Relaxed structures from a DFT study of Mo on Si's site at the Si core of the Frank partial of vacancy type in SiC (P63mc)

They can include metastable forms and reference structures, such as a clean host or a free molecule. Learned potentials proposed many of the starting structures, and made any amorphous part.

The defect in the perfect supercell (C384MoSi383, net moment 2 μB), relaxed in r2SCAN:
768
Lattice="15.992 -20.1532 0 15.992 20.1532 0 0 0 12.3107" pbc="T T T"
Si 17.77 -17.626 -0.001
C 17.769 -15.733 -0.001
Si 15.991 -15.111 -0.001
C 10.661 -13.227 0
C 15.992 -13.224 0
C 21.324 -13.225 -0.001
Si 14.215 -12.594 0
Si 19.546 -12.594 0
C 8.885 -10.702 0
C 14.215 -10.7 0
C 19.546 -10.7 0
Si 10.662 -10.078 0
Si 15.992 -10.076 0
Si 21.323 -10.077 0
C 10.663 -8.189 0
C 15.992 -8.188 0
C 21.322 -8.189 0
Si 7.111 -7.561 -0.001
Si 12.44 -7.558 0
Si 17.769 -7.557 0
Si 23.099 -7.558 0
C 12.441 -5.663 0
C 17.769 -5.663 0
C 23.098 -5.664 0
Si 10.665 -5.04 0
Si 15.993 -5.039 0
Si 21.322 -5.039 0
Si 26.651 -5.04 0
C 10.667 -3.151 0
C 15.993 -3.151 0
C 21.321 -3.151 0
C 26.647 -3.151 -0.001
Si 8.891 -2.52 -0.001
Si 14.217 -2.52 0
Si 19.545 -2.52 0
Si 24.872 -2.52 0
C 3.561 -0.623 0
C 8.888 -0.625 0
C 14.216 -0.625 0
C 19.545 -0.625 0
C 24.874 -0.625 0
Si 5.337 0.001 -0.001
Si 10.664 -0.001 0
Si 15.993 -0.002 0
Si 21.322 -0.001 0
Si 26.651 -0.001 0
C 5.335 1.89 0
C 10.663 1.887 0
C 15.993 1.887 0
C 21.322 1.887 0
C 26.652 1.888 0
Si 7.111 2.52 -0.001
Si 12.44 2.518 0
Si 17.769 2.518 0
Si 23.099 2.518 0
Si 28.429 2.52 0
C 7.109 4.415 0
C 12.439 4.412 0
C 17.769 4.412 0
C 23.099 4.413 0
C 28.43 4.415 0
Si 5.333 5.041 -0.001
Si 10.662 5.036 0
Si 15.992 5.035 0
Si 21.323 5.036 0
Si 26.653 5.038 0
C 10.661 6.925 0
C 15.992 6.924 0
C 21.323 6.925 0
Si 8.885 7.557 0
Si 14.215 7.554 0
Si 19.546 7.555 0
Si 24.877 7.556 0
C 14.215 9.449 0
C 19.547 9.449 0
C 8.884 9.451 0
Si 10.66 10.074 0
Si 15.992 10.071 0
C 10.66 11.963 0
Si 12.437 12.592 0
C 12.436 14.488 0
C 17.77 14.485 -0.001
Si 15.102 -17.626 1.539
C 15.102 -15.733 1.539
Si 13.326 -15.113 1.539
Si 18.659 -15.112 1.539
C 13.326 -13.225 1.539
C 18.658 -13.224 1.539
Si 11.549 -12.595 1.539
Si 16.881 -12.594 1.539
C 11.55 -10.701 1.539
C 16.881 -10.699 1.539
C 22.211 -10.701 1.539
Si 7.997 -10.079 1.539
Si 13.327 -10.077 1.539
Si 18.657 -10.076 1.539
C 7.999 -8.191 1.539
C 13.328 -8.188 1.539
C 18.657 -8.188 1.539
C 23.987 -8.189 1.539
Si 9.775 -7.559 1.539
Si 15.104 -7.557 1.539
Si 20.434 -7.558 1.539
Si 25.764 -7.559 1.539
C 9.778 -5.664 1.539
C 15.105 -5.663 1.539
C 20.433 -5.663 1.539
C 25.763 -5.664 1.539
Si 8.002 -5.041 1.539
Si 13.329 -5.04 1.539
Si 18.657 -5.039 1.539
Si 23.986 -5.04 1.539
C 2.804 -3.199 1.539
C 8.006 -3.152 1.539
C 13.329 -3.151 1.539
C 18.657 -3.151 1.539
C 23.984 -3.151 1.539
C 29.313 -3.15 1.539
Si 6.232 -2.52 1.539
Si 11.553 -2.52 1.539
Si 16.881 -2.52 1.539
Si 22.209 -2.52 1.539
Si 27.535 -2.519 1.539
C 6.224 -0.625 1.539
C 11.552 -0.625 1.539
C 16.881 -0.625 1.539
C 22.21 -0.625 1.539
C 27.539 -0.625 1.539
C 0.889 -0.475 1.539
Si 2.683 0.028 1.539
Si 8 -0.001 1.539
Si 13.328 -0.002 1.539
Si 18.657 -0.001 1.539
Si 23.986 -0.001 1.539
Si 29.317 0 1.539
C 2.679 1.913 1.539
C 7.999 1.888 1.539
C 13.328 1.887 1.539
C 18.657 1.887 1.539
C 23.987 1.888 1.539
C 29.318 1.889 1.539
Si 4.451 2.531 1.539
Si 9.775 2.518 1.539
Si 15.104 2.518 1.539
Si 20.434 2.518 1.539
Si 25.764 2.519 1.539
C 4.447 4.423 1.539
C 9.774 4.413 1.539
C 15.104 4.412 1.539
C 20.434 4.412 1.539
C 25.765 4.414 1.539
Si 7.997 5.038 1.539
Si 13.327 5.036 1.539
Si 18.658 5.036 1.539
Si 23.988 5.037 1.539
C 7.996 6.926 1.539
C 13.326 6.924 1.539
C 18.658 6.924 1.539
C 23.988 6.925 1.539
Si 6.22 7.558 1.539
Si 11.55 7.555 1.539
Si 16.881 7.554 1.539
Si 22.212 7.555 1.539
C 11.549 9.45 1.539
C 16.881 9.449 1.539
C 22.212 9.449 1.539
Si 7.996 10.075 1.539
Si 13.326 10.072 1.539
Si 18.658 10.072 1.539
C 13.325 11.96 1.539
C 18.66 11.96 1.539
Si 15.101 12.588 1.539
Si 20.444 12.582 1.539
C 15.101 14.484 1.539
C 20.456 14.469 1.539
Si 13.324 15.113 1.539
Si 18.681 15.084 1.539
Mo 16.883 17.639 1.539
Si 15.984 -20.125 3.091
C 15.985 -18.24 3.089
Si 17.77 -17.626 3.079
C 17.769 -15.733 3.079
Si 15.991 -15.111 3.079
C 10.661 -13.227 3.078
C 15.992 -13.224 3.078
C 21.324 -13.225 3.079
Si 14.215 -12.594 3.078
Si 19.546 -12.594 3.078
C 8.885 -10.702 3.078
C 14.215 -10.7 3.078
C 19.546 -10.7 3.078
Si 10.662 -10.078 3.078
Si 15.992 -10.076 3.078
Si 21.323 -10.077 3.078
C 10.663 -8.189 3.078
C 15.992 -8.188 3.078
C 21.322 -8.189 3.078
Si 7.111 -7.561 3.079
Si 12.44 -7.558 3.078
Si 17.769 -7.557 3.078
Si 23.099 -7.558 3.078
C 7.116 -5.666 3.079
C 12.441 -5.663 3.078
C 17.769 -5.663 3.078
C 23.098 -5.664 3.078
Si 5.341 -5.044 3.08
Si 10.665 -5.04 3.078
Si 15.993 -5.039 3.078
Si 21.322 -5.039 3.078
Si 26.651 -5.04 3.078
C 5.361 -3.154 3.089
C 10.667 -3.151 3.078
C 15.993 -3.151 3.078
C 21.321 -3.151 3.078
C 26.647 -3.151 3.079
Si 3.591 -2.52 3.092
Si 8.891 -2.52 3.079
Si 14.217 -2.52 3.078
Si 19.545 -2.52 3.078
Si 24.872 -2.52 3.078
C 3.561 -0.623 3.078
C 8.888 -0.625 3.078
C 14.216 -0.625 3.078
C 19.545 -0.625 3.078
C 24.874 -0.625 3.078
C 30.204 -0.623 3.082
Si 5.337 0.001 3.078
Si 10.664 -0.001 3.078
Si 15.993 -0.002 3.078
Si 21.322 -0.001 3.078
Si 26.651 -0.001 3.078
C 5.335 1.891 3.078
C 10.663 1.887 3.078
C 15.993 1.887 3.078
C 21.322 1.887 3.078
C 26.652 1.888 3.078
Si 7.111 2.52 3.079
Si 12.44 2.518 3.078
Si 17.769 2.518 3.078
Si 23.099 2.518 3.078
Si 28.429 2.52 3.078
C 7.109 4.415 3.078
C 12.439 4.412 3.078
C 17.769 4.412 3.078
C 23.099 4.413 3.078
C 28.43 4.415 3.078
Si 5.333 5.041 3.079
Si 10.662 5.036 3.078
Si 15.992 5.035 3.078
Si 21.323 5.036 3.078
Si 26.653 5.038 3.078
C 10.661 6.925 3.078
C 15.992 6.924 3.078
C 21.323 6.925 3.078
Si 8.885 7.557 3.078
Si 14.215 7.554 3.078
Si 19.546 7.555 3.078
Si 24.877 7.556 3.078
C 14.215 9.449 3.078
C 19.547 9.449 3.078
C 8.884 9.451 3.078
Si 10.66 10.074 3.078
Si 15.992 10.071 3.078
Si 21.325 10.071 3.079
C 10.66 11.963 3.078
C 15.991 11.96 3.079
C 21.327 11.958 3.081
Si 12.437 12.592 3.078
Si 17.77 12.589 3.079
C 12.436 14.488 3.078
C 17.77 14.485 3.078
Si 15.98 15.084 3.096
Si 14.184 17.633 3.099
C 15.923 16.953 3.192
Si 15.099 -17.621 4.623
C 15.101 -15.73 4.62
Si 13.324 -15.112 4.618
Si 18.658 -15.113 4.617
C 13.326 -13.224 4.617
C 18.658 -13.225 4.617
Si 11.549 -12.595 4.617
Si 16.881 -12.594 4.617
C 11.55 -10.701 4.617
C 16.881 -10.7 4.617
C 22.211 -10.701 4.617
Si 7.997 -10.079 4.617
Si 13.327 -10.077 4.617
Si 18.657 -10.076 4.617
C 7.999 -8.191 4.618
C 13.328 -8.188 4.617
C 18.657 -8.188 4.617
C 23.987 -8.19 4.617
Si 9.775 -7.559 4.617
Si 15.104 -7.557 4.617
Si 20.434 -7.558 4.617
Si 25.763 -7.559 4.617
C 9.777 -5.664 4.617
C 15.105 -5.663 4.617
C 20.433 -5.663 4.616
C 25.762 -5.664 4.616
Si 8.002 -5.04 4.618
Si 13.329 -5.039 4.617
Si 18.657 -5.039 4.616
Si 23.985 -5.04 4.616
C 8.008 -3.152 4.621
C 13.33 -3.151 4.617
C 18.657 -3.151 4.616
C 23.984 -3.151 4.617
C 29.293 -3.154 4.632
C 2.668 -3.149 4.618
Si 6.236 -2.52 4.623
Si 11.554 -2.52 4.617
Si 16.881 -2.52 4.616
Si 22.208 -2.52 4.616
Si 27.526 -2.52 4.623
C 0.886 -0.623 4.619
C 6.224 -0.624 4.618
C 11.552 -0.625 4.617
C 16.881 -0.625 4.616
C 22.209 -0.625 4.617
C 27.537 -0.625 4.618
Si 2.666 0 4.616
Si 8 -0.001 4.617
Si 13.328 -0.002 4.617
Si 18.657 -0.001 4.616
Si 23.986 -0.001 4.617
Si 29.314 0.001 4.62
C 2.666 1.889 4.616
C 7.999 1.888 4.617
C 13.328 1.887 4.617
C 18.657 1.887 4.617
C 23.987 1.888 4.617
C 29.316 1.891 4.619
Si 4.444 2.52 4.616
Si 9.775 2.519 4.617
Si 15.104 2.518 4.617
Si 20.434 2.518 4.617
Si 25.764 2.519 4.617
C 4.443 4.415 4.616
C 9.774 4.413 4.617
C 15.104 4.412 4.617
C 20.434 4.412 4.617
C 25.764 4.414 4.617
Si 7.997 5.037 4.617
Si 13.327 5.036 4.617
Si 18.658 5.036 4.617
Si 23.988 5.037 4.617
C 7.996 6.926 4.617
C 13.326 6.924 4.617
C 18.658 6.924 4.617
C 23.988 6.925 4.617
Si 6.22 7.558 4.617
Si 11.549 7.555 4.617
Si 16.881 7.554 4.617
Si 22.212 7.555 4.617
C 11.548 9.448 4.617
C 16.881 9.448 4.617
C 22.213 9.449 4.618
Si 7.995 10.075 4.617
Si 13.324 10.07 4.617
Si 18.658 10.072 4.617
C 13.322 11.957 4.617
C 18.659 11.961 4.618
Si 15.099 12.581 4.623
Si 20.436 12.593 4.617
C 15.092 14.468 4.631
C 20.436 14.489 4.616
Si 13.319 15.109 4.621
Si 18.658 15.114 4.616
Si 16.876 17.633 4.648
Si 15.99 -20.151 6.157
C 15.99 -18.262 6.157
Si 17.768 -17.633 6.155
C 17.768 -15.738 6.155
Si 15.992 -15.111 6.157
C 10.661 -13.227 6.155
C 15.993 -13.224 6.156
C 21.323 -13.227 6.155
Si 14.215 -12.594 6.155
Si 19.546 -12.595 6.156
C 8.885 -10.702 6.156
C 14.216 -10.7 6.155
C 19.546 -10.7 6.155
Si 10.662 -10.078 6.156
Si 15.992 -10.076 6.155
Si 21.322 -10.077 6.155
C 10.663 -8.189 6.156
C 15.992 -8.188 6.155
C 21.322 -8.189 6.155
Si 7.109 -7.559 6.156
Si 12.44 -7.558 6.156
Si 17.769 -7.557 6.155
Si 23.098 -7.558 6.155
C 7.11 -5.664 6.156
C 12.441 -5.663 6.156
C 17.769 -5.663 6.155
C 23.097 -5.664 6.155
Si 5.333 -5.04 6.156
Si 10.665 -5.04 6.156
Si 15.993 -5.039 6.155
Si 21.321 -5.039 6.155
Si 26.647 -5.041 6.157
C 5.336 -3.151 6.156
C 10.668 -3.151 6.157
C 15.993 -3.151 6.155
C 21.32 -3.151 6.155
C 26.641 -3.152 6.159
Si 3.558 -2.519 6.157
Si 8.893 -2.52 6.158
Si 14.218 -2.52 6.155
Si 19.544 -2.52 6.155
Si 24.868 -2.52 6.157
C 3.556 -0.624 6.156
C 8.888 -0.625 6.156
C 14.217 -0.625 6.155
C 19.545 -0.625 6.155
C 24.872 -0.625 6.156
C 30.205 -0.625 6.156
Si 5.333 0 6.156
Si 10.664 -0.001 6.156
Si 15.993 -0.002 6.155
Si 21.321 -0.001 6.155
Si 26.649 0 6.156
C 5.332 1.888 6.155
C 10.663 1.887 6.156
C 15.993 1.887 6.155
C 21.322 1.887 6.155
C 26.651 1.888 6.156
Si 7.109 2.519 6.155
Si 12.44 2.518 6.155
Si 17.769 2.518 6.155
Si 23.098 2.519 6.155
Si 28.427 2.521 6.156
C 7.108 4.414 6.155
C 12.439 4.412 6.155
C 17.769 4.412 6.155
C 23.099 4.413 6.155
C 28.428 4.415 6.156
Si 5.331 5.038 6.155
Si 10.662 5.036 6.156
Si 15.992 5.035 6.155
Si 21.323 5.036 6.155
Si 26.652 5.038 6.156
C 10.661 6.924 6.156
C 15.992 6.923 6.155
C 21.323 6.924 6.156
Si 8.884 7.556 6.156
Si 14.215 7.554 6.155
Si 19.546 7.555 6.155
Si 24.877 7.557 6.156
C 14.215 9.448 6.155
C 19.547 9.45 6.156
C 8.883 9.45 6.156
Si 10.66 10.073 6.155
Si 15.993 10.069 6.156
Si 21.324 10.074 6.156
C 10.658 11.961 6.156
C 15.993 11.956 6.158
C 21.324 11.963 6.156
Si 12.435 12.591 6.156
Si 17.769 12.592 6.156
C 12.431 14.485 6.158
C 17.768 14.489 6.155
Si 15.988 15.109 6.159
C 15.987 16.999 6.174
Si 14.208 17.632 6.16
Si 15.102 -17.631 7.694
C 15.102 -15.737 7.694
Si 13.326 -15.114 7.694
Si 18.657 -15.115 7.694
C 13.327 -13.226 7.694
C 18.658 -13.226 7.694
Si 11.55 -12.595 7.694
Si 16.881 -12.593 7.694
C 11.551 -10.701 7.694
C 16.881 -10.699 7.694
C 22.21 -10.702 7.694
Si 7.997 -10.078 7.694
Si 13.327 -10.077 7.694
Si 18.658 -10.076 7.694
C 7.998 -8.19 7.694
C 13.328 -8.188 7.694
C 18.657 -8.188 7.694
C 23.986 -8.19 7.694
Si 9.775 -7.558 7.694
Si 15.105 -7.557 7.694
Si 20.434 -7.558 7.694
Si 25.762 -7.56 7.694
C 9.776 -5.663 7.694
C 15.105 -5.663 7.694
C 20.433 -5.663 7.694
C 25.759 -5.666 7.694
Si 7.999 -5.04 7.694
Si 13.329 -5.039 7.694
Si 18.657 -5.039 7.694
Si 23.983 -5.04 7.694
C 2.667 -3.15 7.694
C 8.001 -3.151 7.694
C 13.331 -3.151 7.694
C 18.657 -3.151 7.694
C 23.98 -3.151 7.694
C 29.31 -3.154 7.694
Si 6.224 -2.519 7.694
Si 11.555 -2.52 7.694
Si 16.881 -2.52 7.694
Si 22.206 -2.52 7.694
Si 27.533 -2.521 7.694
C 0.888 -0.624 7.694
C 6.222 -0.625 7.694
C 11.553 -0.625 7.694
C 16.881 -0.625 7.694
C 22.208 -0.625 7.694
C 27.538 -0.625 7.694
Si 2.666 0 7.694
Si 7.999 -0.001 7.694
Si 13.329 -0.001 7.694
Si 18.657 -0.002 7.694
Si 23.985 -0.001 7.694
Si 29.315 0 7.694
C 2.665 1.889 7.694
C 7.997 1.888 7.694
C 13.328 1.887 7.694
C 18.657 1.887 7.694
C 23.986 1.888 7.694
C 29.317 1.889 7.694
Si 4.443 2.519 7.694
Si 9.774 2.518 7.694
Si 15.105 2.518 7.694
Si 20.434 2.518 7.694
Si 25.762 2.519 7.694
C 4.442 4.414 7.694
C 9.773 4.413 7.694
C 15.104 4.412 7.694
C 20.434 4.412 7.694
C 25.764 4.414 7.694
Si 7.997 5.037 7.694
Si 13.327 5.035 7.694
Si 18.658 5.035 7.694
Si 23.987 5.037 7.694
C 7.996 6.925 7.694
C 13.327 6.924 7.694
C 18.658 6.924 7.694
C 23.988 6.926 7.694
Si 6.219 7.557 7.694
Si 11.55 7.555 7.694
Si 16.881 7.553 7.694
Si 22.211 7.556 7.694
C 11.549 9.449 7.694
C 16.882 9.447 7.694
C 22.212 9.451 7.694
Si 7.995 10.075 7.694
Si 13.326 10.072 7.694
Si 18.658 10.073 7.694
C 13.325 11.96 7.694
C 18.658 11.963 7.694
Si 15.102 12.589 7.694
Si 20.435 12.594 7.694
C 15.099 14.484 7.694
C 20.435 14.49 7.694
Si 13.322 15.11 7.694
Si 18.657 15.113 7.694
Si 16.879 17.633 7.694
Si 15.99 -20.151 9.231
C 15.99 -18.262 9.232
Si 17.768 -17.633 9.233
C 17.768 -15.738 9.233
Si 15.992 -15.111 9.232
C 10.661 -13.227 9.233
C 15.993 -13.224 9.232
C 21.323 -13.227 9.233
Si 14.215 -12.594 9.233
Si 19.546 -12.595 9.233
C 8.885 -10.702 9.233
C 14.216 -10.7 9.233
C 19.546 -10.7 9.233
Si 10.662 -10.078 9.233
Si 15.992 -10.076 9.233
Si 21.322 -10.077 9.233
C 10.663 -8.189 9.233
C 15.992 -8.188 9.233
C 21.322 -8.189 9.233
Si 7.109 -7.559 9.233
Si 12.44 -7.558 9.233
Si 17.769 -7.557 9.233
Si 23.098 -7.558 9.233
C 7.11 -5.664 9.233
C 12.441 -5.663 9.233
C 17.769 -5.663 9.233
C 23.097 -5.664 9.233
Si 5.333 -5.04 9.233
Si 10.665 -5.04 9.232
Si 15.993 -5.039 9.233
Si 21.321 -5.039 9.233
Si 26.647 -5.041 9.232
C 5.336 -3.151 9.232
C 10.668 -3.151 9.232
C 15.993 -3.151 9.233
C 21.32 -3.151 9.233
C 26.641 -3.152 9.229
Si 3.558 -2.519 9.231
Si 8.893 -2.52 9.231
Si 14.218 -2.52 9.233
Si 19.544 -2.52 9.233
Si 24.868 -2.52 9.231
C 3.556 -0.624 9.233
C 8.888 -0.625 9.232
C 14.217 -0.625 9.233
C 19.545 -0.625 9.233
C 24.872 -0.625 9.232
C 30.205 -0.625 9.232
Si 5.333 0 9.233
Si 10.664 -0.001 9.233
Si 15.993 -0.002 9.233
Si 21.321 -0.001 9.233
Si 26.649 0 9.232
C 5.332 1.888 9.233
C 10.663 1.887 9.233
C 15.993 1.887 9.233
C 21.322 1.887 9.233
C 26.651 1.888 9.232
Si 7.109 2.519 9.233
Si 12.44 2.518 9.233
Si 17.769 2.518 9.233
Si 23.098 2.519 9.233
Si 28.427 2.521 9.232
C 7.108 4.414 9.233
C 12.439 4.412 9.233
C 17.769 4.412 9.233
C 23.099 4.413 9.233
C 28.428 4.415 9.232
Si 5.331 5.038 9.233
Si 10.662 5.036 9.233
Si 15.992 5.035 9.233
Si 21.323 5.036 9.233
Si 26.652 5.038 9.233
C 10.661 6.924 9.233
C 15.992 6.923 9.233
C 21.323 6.924 9.233
Si 8.884 7.556 9.233
Si 14.215 7.554 9.233
Si 19.546 7.555 9.233
Si 24.877 7.557 9.233
C 14.215 9.448 9.233
C 19.547 9.45 9.233
C 8.883 9.45 9.233
Si 10.66 10.073 9.233
Si 15.993 10.07 9.232
Si 21.324 10.074 9.233
C 10.658 11.961 9.233
C 15.993 11.956 9.231
C 21.324 11.963 9.233
Si 12.435 12.591 9.232
Si 17.769 12.592 9.233
C 12.431 14.485 9.231
C 17.768 14.489 9.233
Si 15.988 15.109 9.229
C 15.987 16.999 9.214
Si 14.208 17.632 9.228
Si 16.876 17.633 10.741
Si 15.099 -17.621 10.765
C 15.101 -15.73 10.768
Si 13.324 -15.112 10.771
Si 18.658 -15.113 10.771
C 13.326 -13.224 10.772
C 18.658 -13.225 10.771
Si 11.549 -12.595 10.772
Si 16.881 -12.594 10.772
C 11.55 -10.701 10.772
C 16.881 -10.7 10.772
C 22.211 -10.701 10.772
Si 7.997 -10.079 10.771
Si 13.327 -10.077 10.772
Si 18.657 -10.076 10.772
C 7.999 -8.191 10.771
C 13.328 -8.188 10.772
C 18.657 -8.188 10.772
C 23.987 -8.19 10.772
Si 9.775 -7.559 10.771
Si 15.104 -7.557 10.772
Si 20.434 -7.558 10.772
Si 25.763 -7.559 10.772
C 9.777 -5.664 10.771
C 15.105 -5.663 10.772
C 20.433 -5.663 10.772
C 25.762 -5.664 10.772
Si 8.002 -5.04 10.77
Si 13.329 -5.039 10.772
Si 18.657 -5.039 10.772
Si 23.985 -5.04 10.772
C 8.008 -3.152 10.768
C 13.33 -3.151 10.772
C 18.657 -3.151 10.772
C 23.984 -3.151 10.772
C 29.293 -3.154 10.756
C 2.668 -3.149 10.771
Si 6.235 -2.52 10.765
Si 11.554 -2.52 10.771
Si 16.881 -2.52 10.772
Si 22.208 -2.52 10.772
Si 27.526 -2.52 10.765
C 0.886 -0.623 10.769
C 6.224 -0.624 10.77
C 11.552 -0.625 10.772
C 16.881 -0.625 10.772
C 22.209 -0.625 10.772
C 27.537 -0.625 10.77
Si 2.666 0 10.772
Si 8 -0.001 10.771
Si 13.328 -0.002 10.772
Si 18.657 -0.001 10.772
Si 23.986 -0.001 10.772
Si 29.314 0.001 10.769
C 2.666 1.889 10.772
C 7.999 1.888 10.771
C 13.328 1.887 10.772
C 18.657 1.887 10.772
C 23.987 1.888 10.772
C 29.316 1.891 10.77
Si 4.443 2.52 10.772
Si 9.775 2.519 10.772
Si 15.104 2.518 10.772
Si 20.434 2.518 10.772
Si 25.764 2.519 10.772
C 4.443 4.415 10.772
C 9.774 4.413 10.772
C 15.104 4.412 10.772
C 20.434 4.412 10.772
C 25.764 4.414 10.772
Si 7.997 5.037 10.771
Si 13.327 5.036 10.772
Si 18.658 5.036 10.772
Si 23.988 5.037 10.772
C 7.996 6.926 10.772
C 13.326 6.924 10.772
C 18.658 6.924 10.772
C 23.988 6.925 10.772
Si 6.22 7.558 10.771
Si 11.549 7.555 10.772
Si 16.881 7.554 10.772
Si 22.212 7.555 10.771
C 11.548 9.448 10.772
C 16.881 9.448 10.772
C 22.213 9.449 10.771
Si 7.995 10.075 10.772
Si 13.324 10.07 10.772
Si 18.658 10.072 10.771
C 13.322 11.957 10.771
C 18.659 11.961 10.771
Si 15.099 12.581 10.765
Si 20.436 12.593 10.772
C 15.092 14.468 10.757
C 20.436 14.489 10.773
Si 13.319 15.109 10.767
Si 18.658 15.114 10.772
C 15.923 16.954 12.196
Si 15.984 -20.125 12.297
C 15.985 -18.24 12.3
C 7.116 -5.666 12.309
Si 5.341 -5.044 12.309
C 5.36 -3.154 12.3
Si 3.59 -2.52 12.297
C 30.204 -0.623 12.307
Si 21.325 10.071 12.309
C 15.991 11.96 12.309
C 21.327 11.958 12.308
Si 17.77 12.589 12.309
Si 15.98 15.084 12.293
Si 14.184 17.633 12.29
